Simulation summary

Compound  Symmetry  Case  Theory  Remark  Substitution energy E_sub [eV]
GaAlPAs  Pmm2, No. 25  substitutional In impurity at the Al site (In(Al)), 1-in-8 replacement  SCAN  doubtful: it includes the strain energy of another functional's geometry  0.8